Crystal, Space group, Functional, net magnetization [μB/atom]
AuK₂As, C2/c, r²SCAN, 0.00
ordered Ta₀.₅Nb₀.₅I₄, Cc, r2SCAN+D4, 0.00
layered perovskite NiK₂F₄, -, r²SCAN, 0.00
In₃Au₂Sb, Cmmm, r²SCAN, 0.00